Simulation summary

Sc₂Ba₂O₅ in Pbam by DFT-HSE06 → calculated least direct gap 4.34 eV, calculated band gap with spin-orbit coupling 4.17 eV, density 5.26 g/cm³, energy above competing phases 17 meV/atom
Pt₂CuS₄ in P2/m by DFT-HSE06 → calculated least direct gap 1.35 eV, calculated band gap with spin-orbit coupling 0.98 eV
SiS in Pnma by DFT-HSE06 → calculated least direct gap 1.38 eV
Al₆Sr₂O₁₁ in Pnnm by PBE0 → calculated least direct gap 6.70 eV, calculated band gap with spin-orbit coupling 6.70 eV, density 3.79 g/cm³, energy above competing phases 0 meV/atom